DFT results

When Ge–H bond rupture by F⁻(aq) in the Ge model cluster Ge(GeH₃)₂(OH)–H (microsolvated by 3 additional H2O, c(etchant) = 1 mol/L, direct path without an adduct) is calculated with ωB97M-V/SMD//B3LYP-D4 (remark: this method missed its lab check), the ΔG(separated reactants → reactant complex) at 25 °C is 26.4 kJ/mol, the Gibbs energy with respect to the infinitely separated reactants of the intermediate with the bond cleaved and a new group attached to the centre at 25 °C is 140.5 kJ/mol, the G_rel of the 2nd TS (H transfer, 25 °C, reference: reactants at infinite separation) is 141.2 kJ/mol and the Gibbs energy ΔG of the post-reactive complex relative to the reactants at infinite separation (25 °C) is 38.2 kJ/mol.

We ran r2SCAN-D4/SMD//B3LYP-D4 on the aqueous cleavage of the Si-O bond of Si(OH)2-O in the ring Si(OH)2O(SiH2O) (a cluster model of strained SiO2) by acid hydrolysis with H3O⁺ (1 M etchant, 3 more waters treated explicitly, associative channel) (remark: this method missed its lab check; probably too high, as the hydronium must stay beside the bond) and found that its ΔG(separated reactants → reactant complex) at 25 °C is 26.3 kJ/mol, its ΔG_TS1 relative to the sum of the isolated reactants (Si–O bond making, T = 25 °C) is 45.9 kJ/mol, its free-energy difference at 25 °C (first intermediate, an adduct, minus separated reactants) is 36.3 kJ/mol, its G_rel of the 2nd TS (H transfer, 25 °C, reference: reactants at infinite separation) is 33.2 kJ/mol, its ΔG(IM2) relative to isolated reactants (adduct, T = 25 °C) is 33.6 kJ/mol and its relative Gibbs energy of transition state 3 (Si-O cleavage and 3 H transfers, separated reactants = 0, 25 °C) is 39.4 kJ/mol.

When aqueous Ti-O scission with HF₂⁻ as the etching species (TiF₃-OTi(OH)₃ cluster for TiO₂) (3 additional explicit waters, etchant concentration 1 mol/L, via initial coordination of the entering group to the metal) is calculated with r2SCAN-D4/SMD//B3LYP-D4 (remark: this method missed its lab check; includes the metal's uptake of water; the metal may hold too few waters; forms with a further bridge, which can be much lower, were left out), the ΔG(separated reactants → reactant complex) at 25 °C is -39.9 kJ/mol, the ΔG‡(TS1) vs. separated reactants (Ti–F formation + H transfer, 25 °C) is -15.2 kJ/mol, the G_rel of the 1st intermediate (intact bond, new metal-bound group other than H2O, T = 25 °C, referenced to separated reactants) is -61.1 kJ/mol, the ΔG‡ of TS2 (Ti–F bond making with H transfer, 25 °C) measured from the separated reactants is -41.3 kJ/mol, the Gibbs free energy of the second intermediate (bond intact, new non-water ligand on the metal) relative to the separated reactants at 25 °C is -79.0 kJ/mol and the ΔG(TS3, H transfer) vs. separated reactants at 25 °C is -74.1 kJ/mol.

We ran r2SCAN-D4/SMD//B3LYP-D4 on the breaking of the Si-O bond of Si(OH)₂-O by H₃PO₄ under aqueous conditions in strained SiO₂ modeled as the cyclic cluster Si(OH)₂O(SiH₂O) (1 M etchant, 3 more waters treated explicitly, associative channel) (remark: this method missed its lab check) and found that its ΔG(separated reactants → reactant complex) at 25 °C is 7.5 kJ/mol, its ΔG_TS1 relative to the sum of the isolated reactants (Si–O bond making, T = 25 °C) is 17.2 kJ/mol, its free-energy difference at 25 °C (first intermediate, an adduct, minus separated reactants) is -13.9 kJ/mol, its ΔG(IM2) relative to isolated reactants (adduct, T = 25 °C) is 7.2 kJ/mol, its relative Gibbs energy of transition state 3 (Si-O cleavage and 2 H transfers, separated reactants = 0, 25 °C) is 11.1 kJ/mol and its Gibbs energy ΔG of the post-reactive complex relative to the reactants at infinite separation (25 °C) is -91.5 kJ/mol.